Computed values

formula	symmetry	method	result
SrGa4S7	C2/c	PBEsol	transverse acoustic velocity vT in polycrystalline form 2.314 km/s; Debye characteristic temperature from elastic data 266.4 K
TaMoS₂Se₂	P-6m2	HSE06+D3(BJ)	computed Eg 0.0 eV
Zn₂SeTe	R-3m	PBEsol	compression modulus 72 GPa
Al₄AgMg	C2/m	vdW-DF	electronic density of states near the Fermi level (within about 0.2 eV) 0.377 states/eV per atom